Calculations on Nb₂AlN (P6₃/mmc) with PET-OMat-S (machine-learned potential) yield a Voigt–Reuss–Hill shear modulus of 79.36 GPa, a modulus of elasticity (Hill average) of 208.0 GPa, a C11 of 237.6 GPa, a C12 of 127.4 GPa, a C13 of 160.6 GPa and a C33 of 302.3 GPa. Calculations on NbPt (P4/nmm) with PET-OMAD-S (machine-learned potential) yield a Voigt–Reuss–Hill shear modulus of 64.50 GPa, a modulus of elasticity (Hill average) of 175.9 GPa, a C11 of 329.5 GPa, a C12 of 116.0 GPa, a C13 of 177.4 GPa and a C33 of 343.2 GPa.